DFT results

Crystal  Symmetry  Case  lab value  Functional  Remark  Result
KN2O2SF5  P21/m, monoclinic  nitrogen-site phosphorus (2-fold site), 1 in every 8 substituted  -  BLYP  -  calculated largest spacing between adjacent energy levels near the Fermi level 2.355 eV; calculated electronic gap between occupied and empty levels 2.355 eV
Sr5Ga2 (001) surface  C2/c, monoclinic  d_slab = 4.0 Å  -  HSE06  -  electronic density of states near the Fermi level (within about 0.2 eV) 1.282 states/eV per atom
Pd2CuAl3 (11-20) surface  P-3m1, trigonal  d_slab = 4.3 Å  -  r2SCAN  -  electronic density of states near the Fermi level (within about 0.2 eV) 0.323 states/eV per atom
IrNi4  -  (100)-oriented slab, ~8 Å thick ({310} of the parent cubic lattice), outermost Ni replaced by Fe  -  HSE06  doubtful  work function Φ 4.1 eV
Cu2B2SSe3  C2, monoclinic  sulfur-site phosphorus, 1 in every 4 substituted  -  PBEsol  doubtful  energy of substitution 0.9 eV
orthorhombic Co2Si  -  -  -  HSE06  -  electronic density of states near the Fermi level (within about 0.4 eV) 0.194 states/eV per atom; spin polarization around the Fermi energy -1.06 %; largest atomic spin magnetic moment 1.827 μB
ZrTiZnGa  I-4m2, tetragonal  -  -  PBEsol  -  mean atomic volume 16 Å^3/atom
Mg2VRh5B2  P4/mbm, tetragonal  neutral rhodium-on-vanadium antisite, 40-atom simulation cell  -  PBEsol+DMFT  -  largest screened d-shell local moment in the paramagnetic phase 0.455 μB; maximum short-time (τ = 0) d-shell moment 1.883 μB
Yb7Au3  P63mc, hexagonal  neutral ytterbium monovacancy (site 3 of 3), 40-atom simulation cell  -  r2SCAN  -  max. displacement of host atoms 0.287 Å
YScCr2O8  I-4m2, tetragonal  -  -  HSE06  -  total magnetic moment per atom 0.2 Bohr magnetons per atom
NiAu5In4  C2/m  (110) surface, 11.8 Å film  -  r2SCAN  -  specific surface energy 0.8 J m-2
2H-ZnS  -  -  band gap = 3.91 eV (2H, 2 K, gap at Gamma)  LDA  -  calculated largest spacing between adjacent energy levels near the Fermi level 1.985 eV; calculated electronic gap between occupied and empty levels 1.985 eV